DFT results

## AuGaAl2Sb4 in Cm
rSCAN results
density of states within about 0.2 eV of the Fermi level: 0.375 states/eV per atom

## Al2AsSb in P4/mmm, at 1 GPa
LDA results
density of states within about 0.2 eV of the Fermi level: 0.520 states/eV per atom

## orthorhombic NbMo in Cmmm, (001) plane strained biaxially by -1%
SCAN results
density of states within about 0.2 eV of the Fermi level: 0.587 states/eV per atom
mean Fermi velocity: 8.039 10⁵ m/s
energy relative to the unstrained cell: 2.380 meV/atom
mean in-plane stress, positive in tension: -2.982 GPa

## Hf2Zr2C3N in R-3m
PBE results
density of states within about 0.2 eV of the Fermi level: 0.171 states/eV per atom

## Co4HfZrSi4 in C2/m, -1% biaxial strain in the (010) plane
WC results
density of states within about 0.2 eV of the Fermi level: 0.539 states/eV per atom

## tetragonal TiNiSi2 in P4/mmm, (001) plane strained biaxially by -1.5%
PBEsol results
density of states within about 0.2 eV of the Fermi level: 0.498 states/eV per atom
energy relative to the unstrained cell: 5.870 meV/atom
mean in-plane stress, positive in tension: -4.665 GPa

## hexagonal ThZn2 in P6/mmm, shear strain of +3.6% between the [1-100] and [11-20] directions
WC results
density of states within about 0.2 eV of the Fermi level: 1.090 states/eV per atom
mean Fermi velocity: 3.328 10⁵ m/s

## cubic CoTi in Pm-3m
LAK results
remark: doubtful
density of states within about 0.2 eV of the Fermi level: 0.511 states/eV per atom
mean Fermi velocity: 4.305 10⁵ m/s
spin polarisation near the Fermi level: 68.89 %
largest spin moment on one atom: 1.651 μB

## HfZrTiN3 in P3m1
SCAN results
density of states within about 0.2 eV of the Fermi level: 0.342 states/eV per atom

## tetragonal RuNiCoAl2 in I4mm
WC results
density of states within about 0.2 eV of the Fermi level: 0.757 states/eV per atom
spin polarisation near the Fermi level: -51.28 %
largest spin moment on one atom: 1.737 μB

## Zr3S4 in Cmmm
GFN1-xTB (tight binding) results
density of states within about 0.2 eV of the Fermi level: 3.555 states/eV per atom

## hexagonal ZrWN2 in P-6m2
r²SCAN results
density of states within about 0.2 eV of the Fermi level: 0.131 states/eV per atom

## K2AgNiF6 in Fm-3m
RPBE results
density of states within about 0.2 eV of the Fermi level: 0.164 states/eV per atom
spin polarisation near the Fermi level: 99.49 %
largest spin moment on one atom: 1.125 μB

## monoclinic TiVWGe6 in P2, +2.4% uniaxial deformation along [010], cell otherwise fixed
r²SCAN results
density of states within about 0.2 eV of the Fermi level: 0.456 states/eV per atom

## trigonal In3NAs2 in P3m1
PBE results
density of states within about 0.2 eV of the Fermi level: 0.137 states/eV per atom

## orthorhombic WTiGe2 in Pmm2
r2SCAN+rVV10 results
density of states within about 0.2 eV of the Fermi level: 0.386 states/eV per atom
mean Fermi velocity: 6.212 10⁵ m/s